Within r2SCAN meta-GGA, the (100) surface of Cu3TiTe4 (P-43m) is found to have a vacuum work function of 4.91 eV. The (331) surface of HgPo (Fm-3m) was studied in r2SCAN meta-GGA, where its vacuum work function equals 4.89 eV. Within r2SCAN+rVV10, a (10-1) slab of Cs2Hf3Se6 (cesium hafnium selenide) (C2/m, monoclinic) is found to have a vacuum work function of 2.74 eV. ordered Hf0.8Ti0.2N(10-17) surface (R-3m, rhombohedral) was studied in r2SCAN meta-GGA, where its vacuum work function equals 2.80 eV. The (103) surface of FeCo2 (I4/mmm) was studied in r2SCAN meta-GGA, where its vacuum work function equals 4.84 eV. Within r2SCAN meta-GGA, the (001) surface of Zr2Se2S (C2/m) is found to have a vacuum work function of 3.34 eV. A (0001) slab of Rh3Pd2 intermetallic (R-3m, rhombohedral) was studied in r2SCAN+rVV10, where its vacuum work function equals 5.11 eV. A (310) slab of Ti3Zn2O (titanium zinc oxide) (P4_132, cubic) was studied in r2SCAN+rVV10, where its vacuum work function equals 3.94 eV. A (10-10) slab of Ti3MoGa2 intermetallic (P-3m1, trigonal) was studied in DFT (PBEsol), where its vacuum work function equals 3.99 eV. Within r2SCAN meta-GGA, a (321) slab of Pr12MgNi6 intermetallic (Im-3, cubic) (no spin) is found to have a vacuum work function of 2.85 eV. Within r2SCAN meta-GGA, the (114) surface of TiCo4Al3 (I4/mmm) is found to have a vacuum work function of 4.63 eV. Within r2SCAN meta-GGA, the (101) surface of Zr2Co (I4/mcm) is found to have a vacuum work function of 3.68 eV. Within r2SCAN meta-GGA, a (100) slab of Hf5Si4 (hafnium silicide) (P4_12_12, tetragonal) is found to have a vacuum work function of 4.13 eV. The (21-31) surface of Ag6Cd (R-3) was studied in r2SCAN meta-GGA, where its vacuum work function equals 4.34 eV. Sc3SeS2(103) surface (Immm, orthorhombic) was studied in DFT (PBEsol), where its vacuum work function equals 3.05 eV. Within r2SCAN meta-GGA, a (101) slab of Hf2Mo2C3 (hafnium molybdenum carbide) (C2/m, monoclinic) is found to have a vacuum work function of 3.80 eV. Within r2SCAN meta-GGA, the (111) surface of TmPd2Si (Pnma) is found to have a vacuum work function of 3.91 eV. A (331) slab of purple plague (AuAl2) was studied in r2SCAN meta-GGA, where its vacuum work function equals 4.48 eV. A (10-12) slab of CaHf2P3 (calcium hafnium phosphide) (P-3m1, trigonal) was studied in r2SCAN meta-GGA, where its vacuum work function equals 3.65 eV. Within r2SCAN+rVV10, the (110) surface of Ti2AlGe3 (Amm2) is found to have a vacuum work function of 4.30 eV. Within r2SCAN meta-GGA, a (110) slab of YRh2Si (yttrium rhodium silicide) (Fm-3m, cubic) is found to have a vacuum work function of 3.38 eV. Within r2SCAN meta-GGA, a (010) slab of Zr3ZnO (zirconium zinc oxide) (Cmcm, orthorhombic) is found to have a vacuum work function of 3.51 eV. Within r2SCAN meta-GGA, the (130) surface of LaCoNi4 (Cmmm) is found to have a vacuum work function of 3.65 eV. The (011) surface of Zr3NiC (Cmcm) (no spin) was studied in r2SCAN meta-GGA, where its vacuum work function equals 3.66 eV. A (110) slab of BiIn3Te2 (bismuth indium telluride) (I4/mmm, tetragonal) was studied in r2SCAN+rVV10, where its vacuum work function equals 4.35 eV. Within r2SCAN meta-GGA, a (10-12) slab of Zr2NbC3 (zirconium niobium carbide) (P-3m1, trigonal) is found to have a vacuum work function of 3.58 eV. Within DFT (PBEsol), a (01-15) slab of YHf3N4 (yttrium hafnium nitride) (R-3m, rhombohedral) is found to have a vacuum work function of 2.43 eV. Ti3SnC2 MAX phase(10-10) surface was studied in r2SCAN meta-GGA, where its vacuum work function equals 3.90 eV. Within r2SCAN+rVV10, a (0001) slab of Hf5ZnSb3 (hafnium zinc antimonide) (P6_3/mcm, hexagonal) is found to have a vacuum work function of 3.53 eV. Within r2SCAN+rVV10, InAs2Se6(10-1) surface (C2/c, monoclinic) is found to have a vacuum work function of 5.75 eV. Within r2SCAN+rVV10, a (150) slab of CaBi2 intermetallic (Cmcm, orthorhombic) is found to have a vacuum work function of 3.70 eV. Within r2SCAN+rVV10, a (001) slab of Rh3Pb2S2 (rhodium lead sulfide) (C2/m, monoclinic) is found to have a vacuum work function of 4.76 eV.